First-principles data

formula & symmetry & theory & remark & heat of formation [eV/atom] & expt. \\
\hline
rhombohedral sodium iodate & R3m, no. 160 & SevenNet-0+D3(BJ) (machine-learned potential) & - & -1.04 & NaIO3 (Pnma): formation enthalpy -481.79 kJ/mol (298 K) \\
YSc2In3Te4S2 & C2 & r²SCAN+SOC & - & -1.21 & - \\
monoclinic Ag$_4$SiGeTe$_6$ & Cm, no. 8 & LDA & doubtful: it includes the strain energy of another functional's geometry & 0.02 & - \\
triclinic Ga$_3$AlInBi$_3$Sb$_2$ & P1, no. 1 & HSE06 & - & -0.12 & - \\
tetragonal FeAg$_2$Cu & P4/mmm, no. 123 & r²SCAN+rVV10 & - & 0.27 & - \\
Mo5Pt & Cmmm & PET-MAD-S 1.6 (machine-learned potential) & - & 0.02 & - \\
rhombohedral K$_3$YI$_6$ & R-3, no. 148 & r2SCAN & - & -1.82 & - \\
tetragonal Na$_2$HgSiTe$_4$ & I-42m, no. 121 & r2SCAN & - & -0.48 & - \\
Ge4C & R3m & r2SCAN & - & 0.49 & - \\
monoclinic Si$_2$TeS$_3$ & C2, no. 5 & PET-MAD-S 1.6 (machine-learned potential) & - & -0.58 & - \\
hexagonal MgTiAu$_2$Si$_2$ & P-6m2, no. 187 & r²SCAN+D3(BJ)-ATM & - & -0.49 & - \\
orthorhombic SnSiO$_4$ & Cmmm, no. 65 & N12 & - & -2.09 & - \\